First-principles data

The reaction BH3(g) → BH2* + H* (dissociative adsorption) at the two atoms of one dimer (bare Si and bare Si) on 2×1-reconstructed clean Si(001) surface at −1.5% biaxial in-plane strain (2.29 nm² cell) was studied in RPBE//r2SCAN+rVV10 (remark: r2SCAN+rVV10 missed its lab check on barriers), where its activation barrier (from the adsorbed state) equals 0.08 eV, its transition-state energy (relative to the separated reactants) equals -1.51 eV and its reverse barrier equals 0.05 eV.

The reaction O-H* + Hf(OtBu)4 → O-Hf(OtBu)3* + tBuOH (Hf(OtBu)4 = tetrakis(tert-butoxo)hafnium) at a full inhibitor layer of bis(dimethylamino)dimethylsilane (bound by SiMe2(NMe2)2 + H* → SiC4H12N* + C2H7N; 2.1 per nm²) on amorphous SiO2 with 4.1 OH/nm² (1.45 nm² cell) was studied in HSE06-D3(BJ)//r2SCAN+rVV10 (remark: not checked against measurements; crowded by its periodic images; one patch of a glass that a learned potential made; the slab has a lower form), where its activation barrier (from the adsorbed state) equals 1.87 eV.

The reaction GeCl2(g) + H* → GeHCl2* (insertion in a surface bond) at a surface Ge atom next to Ge on Si(001)-(2×1):H (2.36 nm² cell) was studied in HSE06-D3(BJ)//r2SCAN+rVV10 with a CCSD(T) cluster correction (remark: not checked against measurements), where its activation barrier (from the adsorbed state) equals 1.22 eV, its transition-state energy (relative to the separated reactants) equals 0.62 eV, its reverse barrier equals 1.81 eV and its overall barrier (largest rise from any state to a later one) equals 1.22 eV.

The etch step (*N)SiF3 + *Si-F → *N-*Si + SiF4(g), where the two that stay were already bonded before the step (SiF4 leaving, with a neighbour's F; once the site has reacted with 2 HF) on β-phase Si3N4(0001) with surface densities of 6.0 nm⁻² for fluorine and 6.0 nm⁻² for NH (1.50 nm² cell) was studied in r2SCAN+rVV10 (remark: this method missed its lab check on barriers; a higher saddle may lie on the way; the saddle covers only part of the step), where its activation barrier equals 2.74 eV and its overall barrier (largest rise from any state to a later one, desorption included) equals 3.19 eV.

The reaction OH* + BuPO3H2 → O2P(OH)Bu* + H2O (BuPO3H2 = butylphosphonic acid) on amorphous HfO2 with 6.7 OH/nm² (1.19 nm² cell) was studied in optB88-vdW//r2SCAN+rVV10 (remark: r2SCAN+rVV10 missed its lab check on barriers; a higher saddle may lie on the way; a lower path may exist; one patch of a glass that a learned potential made), where its activation barrier (from the adsorbed state) equals 0.13 eV, its transition-state energy (relative to the separated reactants) equals -2.03 eV and its largest barrier from a minimum on the path itself equals 0.23 eV.